First-principles data

Calculations on the Ta-Cr compound Ta13Cr3 in Amm2 with r2SCAN meta-GGA yield an E_f of 0.08 eV/atom.
Calculations on the lanthanum palladium phosphide La2Pd6P3 in P-62m with DFT (PBEsol) yield a shear modulus G of 53 GPa and an E of 141 GPa.